First-principles data

In3Ga2AlN3As3 (Cm) by r²SCAN -> theoretical bandgap 0.00 eV
BaCuBiSe3 (P21/m), (010) surface, 4.2 Å film by HSE06 -> theoretical bandgap 2.14 eV
LaSc2Rh9 (C2/m) by HSE06 -> density of states within about 0.4 eV of the Fermi energy 0.652 states/eV per atom
LaSe2 (P21/c), Te substitutional on Se (next to 1 Se), substituted fraction x = 1/16 by r2SCAN+D4 -> ΔE_sub 0.59 eV
Ni8BC3 (P422) by HSE06 -> density of states within about 0.4 eV of the Fermi energy 0.282 states/eV per atom
Ti4RhBi2 (C2/c), neutral Bi on the Rh site, 28-atom supercell by HSE06 -> density of states within about 0.4 eV of the Fermi energy 0.677 states/eV per atom
In3AlP3As (Cm), neutral In on the Al site (next to 3 As and 1 P), 32-atom host supercell, chemical potentials taken from the elemental phases by PET-OMat-S (machine-learned potential) -> ΔE_f 0.71 eV
half-Heusler TiIrAs (F-43m) by r²SCAN -> bulk modulus 186 GPa
RbMgSbBr6 (P312) by PET-OMat-S (machine-learned potential) -> formation enthalpy -1.33 eV/atom
SrRhO6At (P312), neutral At interstitial, 27-atom supercell by HSE06 -> theoretical maximum bandgap in the neighbourhood of the Fermi energy 0.715 eV, theoretical E_gap (HOMO-LUMO) 0.000 eV
Zr5S2 (C2/c), (001)-oriented surface, d_slab = 6.4 Å by LDA (remark: doubtful: it includes the strain energy of another functional's geometry) -> E_surf 1.84 J m-2
HfRhCuAl (F-43m), Zr substitutional on Hf, substituted fraction x = 1/8 by MACE-MPA-0 (machine-learned potential) -> ΔE_sub 0.06 eV